interstitial O near the Al$_2$SiO$_5$/GaN(0001) interface, 0.0 Å into the amorphous Al2SiO5 from interface 2, the N face, (000-1), of GaN against Al2SiO5, bonded to 1 Al + 3 Ga at charge +2, bonded to 1 Ga + 2 Si at charge -2
functional: HSE06
remark: one site in one model; its depth differs with its charge; this method missed its lab check
disproportionation energy U_eff for 2 D^q → D^(q+1) + D^(q−1), q = 0: 2.73 eV

near-interface Ge vacancy in SiO$_2$/Si$_{0.75}$Ge$_{0.25}$(001) (Si$_{0.75}$Ge$_{0.25}$ pseudomorphic to Si), z = 4.7 Å into Si$_{0.75}$Ge$_{0.25}$, with z = 0 at interface 2, site surrounded by 1 Ge and 3 Si nearest neighbours
functional: HISS
remark: one site in one model; a nearby site is lower; a lower state of another sort isn't counted; the defect moves or rebonds away from this site; not converged with the cell's size; the same calculation in HSE06 missed its lab check
disproportionation energy U_eff for 2 D^q → D^(q+1) + D^(q−1), q = 0: 0.19 eV
disproportionation energy U_eff for 2 D^q → D^(q+1) + D^(q−1), q = -1: 0.77 eV

V_P near the Al$_2$O$_3$/InP(001) interface with In termination, 1.9 Å into the InP from interface 2, the lower cation-terminated (001) face of InP against Al2O3, at a site bonded to 4 In
functional: TASK
remark: one site in one model; the same calculation in HSE06 missed its lab check
disproportionation energy U_eff for 2 D^q → D^(q+1) + D^(q−1), q = -2: 0.10 eV

Ga interstitial near the amorphous Al$_2$O$_3$/amorphous InGaZn$_4$O$_7$ interface, 4.7 Å into the amorphous Al2O3 from interface 1, bonded to 5 O at charge +3, bonded to 1 Al + 2 O at charge +1
functional: HSE06
remark: one site in one model; not converged with the cell's size; this method missed its lab check
disproportionation energy U_eff for 2 D^q → D^(q+1) + D^(q−1), q = +2: -1.43 eV

O vacancy near the a-Al$_2$O$_3$/ZnO(11-20) interface, 3.9 Å deep in ZnO, measured from interface 2, 4-fold coordinated by Zn
functional: TASK
remark: one site in one model; the same calculation in HSE06 missed its lab check
disproportionation energy U_eff for 2 D^q → D^(q+1) + D^(q−1), q = +1: -0.65 eV

V_Ga near the interface of HfO$_2$ with the (0001) face of GaN, 6.1 Å into the GaN from interface 1 (Ga-face (0001) GaN against HfO$_2$), site bonded to 4 N
functional: r2SCAN
remark: one site in one model; not converged with the cell's size; an unsure charge correction; the same calculation in HSE06 missed its lab check
disproportionation energy U_eff for 2 D^q → D^(q+1) + D^(q−1), q = -1: 0.20 eV
disproportionation energy U_eff for 2 D^q → D^(q+1) + D^(q−1), q = -2: 0.04 eV

O interstitial in amorphous InGaZnO$_4$ (cooling rate 270 K/ps), at a site where it rests at charge 0 as a peroxide ion, with O bonded to Ga at 1.84 Å, Zn at 2.01 Å, and O bonded to In at 2.13 Å
functional: r2SCAN
remark: a learned potential made the glass; not checked against measurements, and a related check on crystals missed; a single hole may be bound too weakly; one site in one model; a lower form of another sort isn't counted; the holes would rather be in the valence band
effective U of the defect: -0.64 eV

V_Ga near the interface of Al$_2$O$_3$ with the (110) face of In$_{0.5}$Ga$_{0.5}$As, depth 5.0 Å into In$_{0.5}$Ga$_{0.5}$As from interface 1 (top In$_{0.5}$Ga$_{0.5}$As(110)/Al$_2$O$_3$ interface), bonded to 4 As
functional: TASK
remark: one site in one model; includes a wider rearrangement of the stack; not converged with the cell's size; the same calculation in HSE06 missed its lab check
disproportionation energy U_eff for 2 D^q → D^(q+1) + D^(q−1), q = -2: 0.17 eV

near-interface H interstitial in GeO$_2$/Ge(001), distance to interface 1 = 0.3 Å, in a-GeO$_2$, CN(O) = 1 at q = +1, CN(Ge) = 1 at q = -1
functional: HISS
remark: one site in one model; includes a wider rearrangement of the stack; the H stays a proton, with its electrons on the stack's own atoms; not converged with the cell's size; the same calculation in HSE06 missed its lab check
disproportionation energy U_eff for 2 D^q → D^(q+1) + D^(q−1), q = 0: -2.26 eV

interstitial H near the interface of SiO2 on the polar faces of 4H-SiC (model 3), 4.7 Å into the 4H-SiC from interface 2, the C face, (000-1), of 4H-SiC against SiO2, bonded to 1 C at charge +1, bonded to 3 Si at charge -1
functional: HSE06
remark: one site in one model; this method missed its lab check
disproportionation energy U_eff for 2 D^q → D^(q+1) + D^(q−1), q = 0: -1.06 eV

near-interface germanium interstitial in HfO$_2$/SiO$_2$/strained Si$_{0.75}$Ge$_{0.25}$(001) (lattice-matched in plane to Si), 0.9 Å into the Si0.75Ge0.25 from interface 4, the lower (001) face of Si0.75Ge0.25 against SiO2, bonded to 3 O at charge +2, bonded to 2 Si at charge -1
functional: HSE06
remark: one site in one model; its depth differs with its charge; this method missed its lab check
disproportionation energy U_eff for 2 D^q → D^(q+1) + D^(q−1), q = +1: -0.03 eV

N_O near the Al$_2$O$_3$/Al$_{0.25}$Ga$_{0.75}$N(0001) interface, 4.5 Å inside the a-Al$_2$O$_3$ layer, measured from interface 2 with the N-face (000-1) of Al$_{0.25}$Ga$_{0.75}$N, site bonded to 3 Al atoms
functional: HSE06
remark: one site in one model; this method missed its lab check
disproportionation energy U_eff for 2 D^q → D^(q+1) + D^(q−1), q = 0: 0.69 eV

interstitial O in amorphous In-Ga-Zn-O with an In:Ga:Zn atomic ratio of 2:1:1, site where it relaxes to a peroxide ion in the 0 charge state, with one O coordinated to In at 2.12 and 2.22 Å and the other to Zn at 2.01 Å and In at 2.16 Å
functional: DD-PBE0
remark: a learned potential made the glass; not checked against measurements, and a related check on crystals missed; a single hole may be bound too weakly; one site in one model
effective U of the defect: -0.81 eV

O at an interstitial site in amorphous In-Zn oxide (In:Zn = 1:3 at. ratio), at a site where it rests at charge 0 as a peroxide ion, with O bonded to Zn at 2.01 Å, Zn at 2.09 Å, In at 2.21 Å, and O bonded to Zn at 1.97 Å, In at 2.15 Å
functional: HISS
remark: a learned potential made the glass; not checked against measurements, and a related check on crystals missed; a single hole may be bound too weakly; one site in one model
effective U of the defect: -1.35 eV

O vacancy near the interface of amorphous Al$_2$O$_3$ on monolayer MoS$_2$, 3-coordinated site (all Al) in amorphous Al$_2$O$_3$, 1.5 Å away from interface 1
functional: r2SCAN+rVV10
remark: one site in one model; includes a wider rearrangement of the stack; not converged with the cell's size; a charge may be bound only by the small cell; a lower structure may be missing; the same calculation in HSE06 missed its lab check
disproportionation energy U_eff for 2 D^q → D^(q+1) + D^(q−1), q = +1: -1.23 eV

O interstitial near the amorphous Al$_2$O$_3$/amorphous InGa$_3$Zn$_2$O$_8$ interface, at a depth of 5.4 Å in amorphous Al$_2$O$_3$ from interface 1, bonded to 1 Al + 1 O for q = 0 and to 3 Al for q = -2
functional: HSE06
remark: one site in one model; this method missed its lab check
disproportionation energy U_eff for 2 D^q → D^(q+1) + D^(q−1), q = -1: -1.38 eV

an O vacancy near the interface of amorphous ZrO2 on amorphous SiO2, 5.7 Å into the amorphous ZrO2 from interface 2, at a site bonded to 3 Zr
functional: TASK
remark: one site in one model; the same calculation in HSE06 missed its lab check
disproportionation energy U_eff for 2 D^q → D^(q+1) + D^(q−1), q = 0: 1.05 eV
disproportionation energy U_eff for 2 D^q → D^(q+1) + D^(q−1), q = -1: 0.02 eV

V_Ga near the interface of Si$_3$N$_4$ on the polar faces of Al$_{0.25}$Ga$_{0.75}$N, Al$_{0.25}$Ga$_{0.75}$N side of interface 1 (metal face (0001), against Si$_3$N$_4$), 5.8 Å deep, coordinated by 4 N
functional: HSE06
remark: one site in one model; the defect moves or rebonds away from this site; this method missed its lab check
disproportionation energy U_eff for 2 D^q → D^(q+1) + D^(q−1), q = +3: 1.11 eV
disproportionation energy U_eff for 2 D^q → D^(q+1) + D^(q−1), q = +2: -0.11 eV
disproportionation energy U_eff for 2 D^q → D^(q+1) + D^(q−1), q = +1: -0.01 eV
disproportionation energy U_eff for 2 D^q → D^(q+1) + D^(q−1), q = 0: 0.51 eV

near-interface Ge vacancy in pseudomorphic Ge on Si(001), Ge side of interface 1, 8.0 Å in, site bound to 4 Ge
functional: TASK
remark: one site in one model; the same calculation in HSE06 missed its lab check
disproportionation energy U_eff for 2 D^q → D^(q+1) + D^(q−1), q = -1: 0.26 eV

interstitial O near the interface of amorphous Al2O3 on amorphous In3GaZn2O8, 2.7 Å into the amorphous In3GaZn2O8 from interface 1, bonded to 1 In + 1 O + 1 Zn at charge +1, bonded to 2 Ga + 1 In at charge -2
functional: TASK
remark: one site in one model; the defect moves or rebonds away from this site; not converged with the cell's size; its depth differs with its charge; the same calculation in HSE06 missed its lab check
disproportionation energy U_eff for 2 D^q → D^(q+1) + D^(q−1), q = 0: 0.44 eV

Cl interstitial near the amorphous Al$_2$O$_3$/amorphous InGaZnO$_4$ interface, interface 1, 0.9 Å inside the a-InGaZnO$_4$, the +1 charge state binding to 1 Ga and 1 Zn, the -1 state to 1 Ga and 1 Zn
functional: HISS
remark: one site in one model; includes a wider rearrangement of the stack; involves a charge at which the stack's own anions bond to each other; the defect moves or rebonds away from this site; not converged with the cell's size; the same calculation in HSE06 missed its lab check
disproportionation energy U_eff for 2 D^q → D^(q+1) + D^(q−1), q = 0: -1.23 eV

Al vacancy in the near-interface region of SiO$_2$ on polar-face Al$_{0.25}$Ga$_{0.75}$N, interface 2: N-polar Al$_{0.25}$Ga$_{0.75}$N(000-1) against SiO$_2$, site 1.4 Å into Al$_{0.25}$Ga$_{0.75}$N with 4 N neighbours
functional: HISS
remark: one site in one model; the same calculation in HSE06 missed its lab check
disproportionation energy U_eff for 2 D^q → D^(q+1) + D^(q−1), q = -2: 0.99 eV

interstitial H near the interfaces of the Hf$_{0.5}$Zr$_{0.5}$O$_2$/SiO$_2$ stack on Si(001), depth 0.7 Å in a-SiO$_2$ from interface 1, top Si(001) face/SiO$_2$, binds to 2 Si in charge state +1 and to 1 Si in charge state -1
functional: r2SCAN
remark: one site in one model; its rebonding leaves an atom further out short of a bond; not converged with the cell's size; its depth differs with its charge; the same calculation in HSE06 missed its lab check
disproportionation energy U_eff for 2 D^q → D^(q+1) + D^(q−1), q = 0: -0.12 eV

Si vacancy near the Al$_2$O$_3$/4H-SiC(0001) interface, depth 5.9 Å in 4H-SiC from interface 1, Si-face (0001) 4H-SiC/Al$_2$O$_3$, 4-fold C-coordinated site
functional: HSE06
remark: one site in one model; the defect moves or rebonds away from this site; this method missed its lab check
disproportionation energy U_eff for 2 D^q → D^(q+1) + D^(q−1), q = +1: 0.69 eV
disproportionation energy U_eff for 2 D^q → D^(q+1) + D^(q−1), q = 0: 0.03 eV
disproportionation energy U_eff for 2 D^q → D^(q+1) + D^(q−1), q = -1: 0.33 eV